With r2SCAN meta-GGA, we obtain for rhombohedral Cu3NbSe3S (space group No. 160) (+2% biaxial strain parallel to (11-20), zero out-of-plane strain) (remark: doubtful) an electron effective mass of 1.11 electron masses.
Calculations on a two-dimensional crystal of Hf2SnTiS8 with DFT (PBEsol) yield an electron effective mass of 0.36 electron masses.